According to HSE06 + transition-state theory with a kT/h prefactor, a normal As-As bond close to the interface between Al2O3 and the As-terminated In0.5Ga0.5As(001) surface (1.2 Å into the In0.5Ga0.5As from interface 1, the upper As-terminated (001) face of In0.5Ga0.5As against Al2O3, total charge +1, reaction: among the atoms of As-H-As, a step that breaks As-As and As-H and forms As-As, O-H and Al-O) (remark: one path at one site in one model; a more direct path may be much lower; more than one step, with one saddle converged; the products have a lower arrangement; not checked against measurements) has a log10 of the zero-point-corrected reverse rate per second (at 125 °C) of 10.5 and a log10 of the zero-point-corrected reverse rate per second (at 400 °C) of 11.7. According to LC-ωPBE + transition-state theory with a kT/h prefactor, a Ge dangling bond (back-bonds to two Ge and one Si) near the interface of SiO2 on strain-relaxed Si0.25Ge0.75(001) (0.5 Å into the Si0.25Ge0.75 from interface 2, total charge 0, reaction: Ge• + H2 → Ge-H + H) (remark: one path at one site in one model; the released atom ends up bonded, not free; the same calculation in HSE06 missed its lab check) has a log10 of the zero-point-corrected reverse rate per second (at 125 °C) of -5.3 and a log10 of the zero-point-corrected reverse rate per second (at 400 °C) of 2.4. At the RPBE + transition-state theory with a kT/h prefactor level, a Si dangling bond (backed by three Si, a centre of the Pb family) near the interface of Si4O5N2 on Si(001) (0.9 Å into the Si from interface 1, total charge 0, reaction: Si• + H2 → Si-H + H) (remark: one path at one site in one model; the released atom ends up bonded, not free; the same calculation in HSE06 missed its lab check) shows a log10 of the zero-point-corrected reverse rate per second (at 125 °C) of 10.9 and a log10 of the zero-point-corrected reverse rate per second (at 400 °C) of 11.9. According to HISS + transition-state theory with a kT/h prefactor, regular network O atom close to the interface of amorphous HfO2 on amorphous In2O3 (6.5 Å into the amorphous In2O3 from interface 1, total charge +1, reaction: O-H → H on another O, sought towards the channel's middle) (remark: one path at one site in one model; the products have a lower arrangement; not checked against measurements) has a log10 of the zero-point-corrected reverse rate per second (at 125 °C) of 8.7 and a log10 of the zero-point-corrected reverse rate per second (at 400 °C) of 10.7. At the HSE06 + transition-state theory with a kT/h prefactor level, V_O near the a-HfO2/a-SiO2 interface (1.2 Å into the amorphous HfO2 from interface 1, total charge +2, reaction: H in the O vacancy + H on a nearby anion → the vacancy + H2) (remark: one path at one site in one model; an end point may not be fully relaxed; may include a change elsewhere in the stack; not checked against measurements) shows a log10 of the zero-point-corrected reverse rate per second (at 125 °C) of 2.2 and a log10 of the zero-point-corrected reverse rate per second (at 400 °C) of 6.8. At the RPBE + transition-state theory with a kT/h prefactor level, threefold-coordinated Si atom bonded to two N and one O, close to the Si2N2O/Si(001) interface (3.4 Å into the amorphous Si2N2O from interface 2, total charge 0, reaction: Si-H + HF → Si-F + H2) (remark: one path at one site in one model; not checked against measurements) shows a log10 of the zero-point-corrected reverse rate per second (at 125 °C) of -13.4 and a log10 of the zero-point-corrected reverse rate per second (at 400 °C) of -2.4. At the RPBE + transition-state theory with a kT/h prefactor level, a silicon dangling bond with three oxygen back bonds near the interface between SiO2 and Si(001) (model 2) (2.6 Å into the amorphous SiO2 from interface 1, total charge 0, reaction: Si-H + H2O → Si-OH + H2) (remark: one path at one site in one model; the products have a lower arrangement; not checked against measurements) shows a log10 of the zero-point-corrected reverse rate per second (at 125 °C) of -20.2 and a log10 of the zero-point-corrected reverse rate per second (at 400 °C) of -6.4. At the r2SCAN+rVV10 + transition-state theory with a kT/h prefactor level, V_O near the a-SiO2/a-InGaZnO4 interface (6.3 Å into the amorphous InGaZnO4 from interface 2, total charge 0, reaction: the O vacancy + H2 → 2 H on its cations) (remark: one path at one site in one model; the products have a lower arrangement; not checked against measurements) shows a log10 of the zero-point-corrected reverse rate per second (at 125 °C) of 5.2 and a log10 of the zero-point-corrected reverse rate per second (at 400 °C) of 8.6. At the HISS + transition-state theory with a kT/h prefactor level, silicon dangling bond backed by one germanium, one oxygen and one silicon atom near the interface of HfO2/SiO2 on Si0.75Ge0.25(001) strained to the silicon lattice (0.6 Å into the Si0.75Ge0.25 from interface 1, the upper (001) face of Si0.75Ge0.25 against SiO2, total charge 0, reaction: Si• + H2S → Si-SH + H) (remark: one path at one site in one model; the released atom ends up bonded, not free; an end point may not be fully relaxed; more than one step, with one saddle converged; the path dips below its end; not checked against measurements) shows a log10 of the zero-point-corrected reverse rate per second (at 125 °C) of 7.8 and a log10 of the zero-point-corrected reverse rate per second (at 400 °C) of 10.1. At the HISS + transition-state theory with a kT/h prefactor level, a near-interface Si dangling bond with two C and one N back-bonds at nitrided SiO2 on 4H-SiC(11-20) (0.6 Å into the 4H-SiC from interface 2, total charge -1, reaction: Si-H → H in one of that atom's back bonds) (remark: one path at one site in one model; the bonds that change differ from those named; the same calculation in HSE06 missed its lab check) shows a log10 of the zero-point-corrected reverse rate per second (at 125 °C) of 9.4 and a log10 of the zero-point-corrected reverse rate per second (at 400 °C) of 11.1. At the HISS + transition-state theory with a kT/h prefactor level, a trivalent silicon defect bonded to three Si atoms near the interface of HfO2/SiO2 on Si(001) (0.4 Å into the Si from interface 1, the upper (001) face of Si against SiO2, total charge +1, reaction: Si-H → bare Si + H in a nearby bond) (remark: one path at one site in one model; the products have a lower arrangement; the same calculation in HSE06 missed its lab check) shows a log10 of the zero-point-corrected reverse rate per second (at 125 °C) of 3.8 and a log10 of the zero-point-corrected reverse rate per second (at 400 °C) of 7.7. At the HISS + transition-state theory with a kT/h prefactor level, N vacancy close to the Si(001)/Si3N4 interface (0.3 Å into the amorphous Si3N4 from interface 1, total charge +1, reaction: among the atoms of the N vacancy + H2, a step that breaks H-H and forms Si-H, Si-N and Si-H) (remark: one path at one site in one model; a more direct path may be much lower; not checked against measurements) shows a log10 of the zero-point-corrected reverse rate per second (at 125 °C) of -18.7 and a log10 of the zero-point-corrected reverse rate per second (at 400 °C) of -5.5.